Simulation summary

Crystal  Space group  measured  Method  Remark  Result
LiLaRhSi$_{2}$  F222  -  MACE-MPA-0 (machine-learned potential)  -  elastic constant C44 56.89 GPa; Poisson's ratio (Hill average) 0.292; longitudinal speed of sound in a polycrystal 5.221 km/s; transverse speed of sound in a polycrystal 2.830 km/s; elastic Debye temperature 358.6 K
NbRu$_{2}$RhAl$_{2}$  P4mm  -  MACE-MPA-0 (machine-learned potential)  -  elastic constant C44 97.74 GPa; Poisson's ratio (Hill average) 0.330; longitudinal speed of sound in a polycrystal 6.081 km/s; transverse speed of sound in a polycrystal 3.064 km/s; elastic Debye temperature 419.6 K
ZrMn$_{6}$AlInSn$_{4}$  P$\bar{6}$m2  -  PET-OMat-S (machine-learned potential)  -  elastic constant C44 55.33 GPa; highest zone-centre vibration of the computed cell 324.3 cm⁻¹; energy of mixing from ZrMn6AlSn5 and ZrMn6AlIn5 in the P-6m2 structure -9.329 meV/atom; Poisson's ratio (Hill average) 0.191; longitudinal speed of sound in a polycrystal 4.692 km/s; transverse speed of sound in a polycrystal 2.901 km/s
WPd$_{12}$Sn$_{3}$  P4/mmm  -  PET-OMat-S (machine-learned potential)  -  elastic constant C44 69.46 GPa; Poisson's ratio (Hill average) 0.326
Sc$_{2}$BiSe  R$\bar{3}$m  -  PET-MAD-S 1.6 (machine-learned potential)  -  elastic constant C44 54.35 GPa; Poisson's ratio (Hill average) 0.247; longitudinal speed of sound in a polycrystal 4.136 km/s; transverse speed of sound in a polycrystal 2.398 km/s; elastic Debye temperature 276.7 K
La$_{2}$PtAs$_{2}$  P6$_{3}$/mmc  -  PET-OMat-S (machine-learned potential)  -  elastic constant C44 39.62 GPa; Poisson's ratio (Hill average) 0.305; longitudinal speed of sound in a polycrystal 4.064 km/s; transverse speed of sound in a polycrystal 2.151 km/s; elastic Debye temperature 243.1 K
Ti$_{2}$CoAl$_{3}$  P6$_{3}$/mmc  -  MACE-MPA-0 (machine-learned potential)  -  elastic constant C44 69.80 GPa; Poisson's ratio (Hill average) 0.282
Ca$_{4}$La  R$\bar{3}$m  -  PET-OMat-S (machine-learned potential)  -  elastic constant C44 7.58 GPa; Poisson's ratio (Hill average) 0.291; longitudinal speed of sound in a polycrystal 3.462 km/s; transverse speed of sound in a polycrystal 1.878 km/s; elastic Debye temperature 181.1 K
Mg$_{7}$Pd$_{2}$Ag  P3m1  -  MACE-MPA-0 (machine-learned potential)  -  elastic constant C44 18.27 GPa; Poisson's ratio (Hill average) 0.321; longitudinal speed of sound in a polycrystal 4.279 km/s; transverse speed of sound in a polycrystal 2.198 km/s; elastic Debye temperature 267.0 K
Zr$_{3}$Fe$_{2}$Cu  P4/mmm  -  EAM (force field)  -  elastic constant C44 82.46 GPa; Poisson's ratio (Hill average) 0.330; longitudinal speed of sound in a polycrystal 5.042 km/s; transverse speed of sound in a polycrystal 2.539 km/s; elastic Debye temperature 337.6 K
VMoTaO6  P-421m  -  MACE-MPA-0 (machine-learned potential)  doubtful: it relaxed to a cell whose proportions differ from the given one's by over 8%  elastic constant C44 69.03 GPa; Poisson's ratio (Hill average) 0.322
A-type lanthana  -  Debye temperature 433 K  MACE-MPA-0 (machine-learned potential)  -  elastic constant C44 55.60 GPa; Poisson's ratio (Hill average) 0.358; longitudinal speed of sound in a polycrystal 4.800 km/s; transverse speed of sound in a polycrystal 2.259 km/s; elastic Debye temperature 297.3 K
In$_{5}$NP$_{4}$  R3m  -  GGA-PBEsol  -  elastic constant C44 27.79 GPa; Poisson's ratio (Hill average) 0.313; Vickers hardness (empirical estimate) 4.664 GPa; longitudinal speed of sound in a polycrystal 4.727 km/s; transverse speed of sound in a polycrystal 2.468 km/s; elastic Debye temperature 287.8 K
CdZn$_{3}$Se$_{2}$Te$_{2}$  R3m  -  Stillinger-Weber (force field)  -  elastic constant C44 22.24 GPa; Poisson's ratio (Hill average) 0.311; longitudinal speed of sound in a polycrystal 4.123 km/s; transverse speed of sound in a polycrystal 2.158 km/s; elastic Debye temperature 240.5 K
FeCo$_{8}$Ni$_{3}$  P$\bar{3}$1m  -  PET-OMat-S (machine-learned potential)  -  elastic constant C44 79.77 GPa; Poisson's ratio (Hill average) 0.254; longitudinal speed of sound in a polycrystal 5.599 km/s; transverse speed of sound in a polycrystal 3.218 km/s; elastic Debye temperature 480.0 K
K2MgCoH6  P-3m1  -  PET-OMat-S (machine-learned potential)  -  elastic constant C44 9.26 GPa; Poisson's ratio (Hill average) 0.189; longitudinal speed of sound in a polycrystal 4.421 km/s; transverse speed of sound in a polycrystal 2.739 km/s; elastic Debye temperature 369.2 K
Hf$_{3}$Nb$_{2}$C$_{3}$N$_{2}$  I4/mmm  -  MACE-MPA-0 (machine-learned potential)  -  elastic constant C44 145.9 GPa; Poisson's ratio (Hill average) 0.248; longitudinal speed of sound in a polycrystal 6.900 km/s; transverse speed of sound in a polycrystal 3.995 km/s; elastic Debye temperature 581.9 K
Co$_{2}$AgAl$_{4}$  R3m  -  PET-OMat-S (machine-learned potential)  -  elastic constant C44 45.27 GPa; Poisson's ratio (Hill average) 0.309; longitudinal speed of sound in a polycrystal 5.542 km/s; transverse speed of sound in a polycrystal 2.915 km/s; elastic Debye temperature 398.8 K
SrPt$_{2}$Ge  P6$_{3}$/mmc  -  MACE-MPA-0 (machine-learned potential)  -  elastic constant C44 26.05 GPa; Poisson's ratio (Hill average) 0.310; longitudinal speed of sound in a polycrystal 3.498 km/s; transverse speed of sound in a polycrystal 1.835 km/s; elastic Debye temperature 217.4 K
Mn$_{3}$Ni  P6$_{3}$/mmc  -  PET-OMat-S (machine-learned potential)  -  elastic constant C44 108.0 GPa; Poisson's ratio (Hill average) 0.112; longitudinal speed of sound in a polycrystal 5.548 km/s; transverse speed of sound in a polycrystal 3.666 km/s; elastic Debye temperature 542.3 K
CaInGaF$_{6}$  P312  -  SevenNet-0 (machine-learned potential)  -  elastic constant C44 11.04 GPa; Poisson's ratio (Hill average) 0.340
RbLiTe  P4/nmm  -  r²SCAN  -  elastic constant C44 8.20 GPa; Poisson's ratio (Hill average) 0.259; longitudinal speed of sound in a polycrystal 3.023 km/s; transverse speed of sound in a polycrystal 1.723 km/s; elastic Debye temperature 178.5 K
CoPtNiAl  R3m  -  EAM (force field)  doubtful: it relaxed to a cell whose proportions differ from the given one's by over 8%  elastic constant C44 47.05 GPa; Poisson's ratio (Hill average) 0.358; longitudinal speed of sound in a polycrystal 4.569 km/s; transverse speed of sound in a polycrystal 2.147 km/s; elastic Debye temperature 304.8 K
LaTiNi$_{2}$Ge$_{2}$  P$\bar{3}$m1  -  SevenNet-l3i5 (machine-learned potential)  -  elastic constant C44 30.49 GPa; Poisson's ratio (Hill average) 0.362; longitudinal speed of sound in a polycrystal 4.765 km/s; transverse speed of sound in a polycrystal 2.215 km/s; elastic Debye temperature 286.5 K